First-principles data

Formula & System & Theory & Remark & Shortest bond length Ru-Ru [Å] & Longest bond length Ru-Ru [Å] & Bond length Ru-Cl (to the adsorbate) [Å] \\
\hline
Ru(0001)-(2×2) with 0.25 ML of O in hcp sites & surface Ru atom (bonded to 9 Ru, and to Cl of the adsorbate; 1.2 Å below the adsorbate-free surface's top heavy atom; one of 2 alike) beside the adsorbed product of the step TiCl4 → TiCl3* + Cl*, at a coverage of 0.99/nm² & r²SCAN+rVV10 & the product may have lower forms & 2.58 & 2.73 & 2.44 \\